Simulation summary

* Ga$_5$Al$_3$TeSe$_7$ in P3m1, no. 156, -1.5% biaxial strain in the (0001) plane: HLE16 calculated smallest direct gap 1.140 eV
* HfTiGe$_2$Te$_2$ in P4mm, no. 99: HSE06 hybrid DFT bulk modulus 102 GPa
* Ta$_2$Nb$_2$Ru in I4/mmm, no. 139: r²SCAN-L density of states within about 0.2 eV of the Fermi level 0.607 states/eV per atom
* InAl3As2Sb2 in R3m: r2SCAN meta-GGA energy of formation -0.37 eV/atom
* ScYPt$_2$ in Amm2, no. 38: PET-MAD-S 1.6 (machine-learned potential) volume 20.4 Å³/atom
* As$_4$Se$_3$Te$_3$ in Cm, no. 8, -2% biaxial strain in the (100) plane: r²SCAN+D3(BJ) energy relative to the unstrained cell 7.067 meV/atom, mean in-plane stress, positive in tension -2.300 GPa
* Sb$_2$O$_3$ (antimony(III) oxide) in P2$_1$/c, no. 14, -1.2% biaxial strain in the (010) plane: rVV10 lowest optical phonon at the zone centre (negative if imaginary) 33.09 cm⁻¹
* L10 AuCu in P4/mmm, +2% uniaxial strain along [100]: EAM (force field) energy relative to the unstrained cell 2.213 meV/atom, uniaxial stress, positive in tension 2.412 GPa
* LuYO$_3$ in P2$_1$/m, no. 11: r2SCAN meta-GGA lowest optical phonon at the zone centre (negative if imaginary) 106.7 cm⁻¹, mean electronic relative permittivity 3.561, long-wavelength refractive index (mean over directions) 1.887
* HgZn2Te3 in P3m1: RS-DDH calculated smallest direct gap 0.917 eV
* TiMo$_2$Ir in F$\bar{4}$3m, no. 216: DFT-LDA volume 14.7 Å³/atom
* Ba$_2$CaB$_2$S$_6$ in C2/m, no. 12: r2SCAN meta-GGA volume 24.2 Å³/atom
* InB$_3$As$_4$ in R3m, no. 160, at 10 GPa: SCAN+rVV10 density of states within about 0.2 eV of the Fermi level 0.180 states/eV per atom
* CaIn$_2$O$_4$ (calcium indate) in P2$_1$/m, no. 11: r2SCAN meta-GGA density 5.608 g/cm³, mean distance to the nearest neighbour 2.150 Å, lattice constant a 6.279 Å, lattice constant b 4.299 Å, lattice constant c 7.359 Å, β of the conventional cell 95.85 °
* Al$_5$P$_4$As in Imm2, no. 44: GGA-PBEsol hole mass (harmonic mean over directions) 0.439 m_e, shear modulus (Hill average) 44.44 GPa, Young's modulus (Hill average) 113.3 GPa, Poisson's ratio (Hill average) 0.275, Vickers hardness (empirical estimate) 6.711 GPa
* ZrRuNiZn in Pmmm: HSE06 hybrid DFT calculated band gap 0.00 eV